Computed values

r²SCAN-D4//ωB97X-D3(BJ) gives the protonolysis reaction IrF6 + CH3C(O)OH → Ir(CH3C(O)O)F5 + HF in the gas phase (remark: the same calculation in ωB97M-V missed its lab check on transition metals' reaction enthalpies; strong spin-orbit coupling is left out) a ΔH_rxn at 298 K of 30.0 kJ/mol.
HSE06 on r²SCAN geometries predicts that an O atom (bonded to 1 Ga and 3 Zn; 3.92 Å from the defect) at interstitial H (charge +1; as a hydroxyl; nearest metals Zn at 2.5 Å, Ga at 2.5 Å, Zn at 2.5 Å, Zn at 2.6 Å and Ga at 2.8 Å) in a-GaZnO (Ga:Zn = 1:1) (remark: such values missed their lab check; a learned potential made the glass; includes a lasting rearrangement of the glass) has a ¹⁷O quadrupolar coupling constant C_Q of 4.31 MHz.
LC-ωPBE-D3(BJ)/SMD//B3LYP-D4 predicts that the H3O⁺-assisted cleavage of the Si–N bond of SiF3-NHSi(NH2)3 (a Si3N4 model cluster) by HF in water (1 M pre-complexed etchant, +3 explicit H2O, associative route) (remark: this method missed its lab check) has a Gibbs free energy change for forming the third intermediate (adduct) from the isolated reactants at 25 °C of -93.9 kJ/mol, a free energy ΔG of the fourth reaction intermediate referenced to infinitely separated reactants (adduct, 25 °C) of -84.2 kJ/mol, a Gibbs free energy of the fifth transition state (Si–N bond cleavage) relative to the separated reactants at 25 °C of -73.3 kJ/mol and a relative free energy of the product complex (PC) at 25 °C, with the sum of the isolated reactants set to zero of -101.9 kJ/mol.
RPBE on rescaled r²SCAN geometries gives the V_Ta–B complex in Ta2N (ditantalum nitride) (P-31m, no. 162) (B coordinated by 5 Ta and 2 N) (remark: not checked against measurements; the lowest interstitial has a host atom off its site, which may take a high barrier to reach; in the undisturbed crystal it would dissolve less, bind to vacancies more strongly and perhaps move faster; a site further from the vacancy may bind it more) an interstitial B–vacancy binding energy without zero-point correction (positive = attractive) of 0.02 eV and a B–vacancy binding energy (relative to interstitial B, positive for attraction, with r2SCAN ZPE correction) of 0.04 eV.
HSE06 ΔSCF on r²SCAN+rVV10 geometries gives a Ti atom (in Cl3Ti; bonded to 3 Cl, and to 2 Ge of the surface) of the adsorbed product of the step TiCl4 → TiCl3* + Cl* on unpassivated germanium (100) in the p(2×2) tilted-dimer structure (adsorbed at a surface density of 0.78 × 10¹⁴ per cm²) (remark: not checked against measurements; the product may have lower forms; less sure, as electrons probably drifted into a level that the hole pulls down; less sure for a transition metal in a compound) a Ti 2p3/2 BE shift from Ti with 4 bonded Cl neighbors in TiCl4 vapor of -4.57 eV.
HSE06 ΔSCF on r²SCAN+rVV10 geometries predicts that a surface O atom (bonded to 2 H and Hf; donating 2 H bonds to O; 2.9 Å below the adsorbate-free surface's top heavy atom) beside reacted BuPO3H2 (split into C4H10O3P (on Hf) and H (on O)) on amorphous HfO2 with 6.7 OH per nm² (coverage 0.42 per nm²) (remark: its lab check passed, but had no case like this; one small patch, and a learned potential made the glass; other products may be lower) has an O 1s BE (vs. E_vac of the adsorbate-free surface, one-point calibration to experiment) of 536.89 eV and a ΔEB(O 1s) relative to the substrate line of 2.55 eV.
HISS gives a nearest-neighbor Ti_Si–H_i pair in 4H-silicon carbide (quasi-cubic Si site, spin moment 0 μB in charge state +1 and 1 μB in charge state 0) (remark: one charge is never the lowest (negative U); such values missed their lab check) a vertical emission energy for radiative capture of an electron by the defect in charge state +1 of 0.79 eV, an E_opt (vertical), electron photoionization to the conduction band from charge 0 of 2.21 eV, a classical (Franck-Condon) emission energy for radiative hole capture at charge 0 of 1.47 eV and a vertical absorption energy for exciting a valence band electron to the defect at charge +1 of 2.89 eV.
r²SCAN+rVV10 predicts that a neutral B atom on Ga's site in clean GaP (110) (1.25 nm² surface cell) (remark: this method missed its lab check) has an energy change on moving the atom from the sixth layer to the top layer of -0.16 eV, a 6th-to-2nd-layer segregation energy, negative when segregation is favoured of -0.12 eV, a ΔE_seg(L6→L3), negative for favourable segregation of -0.05 eV and an E_seg, 6th → 4th layer (negative if favorable) of -0.03 eV.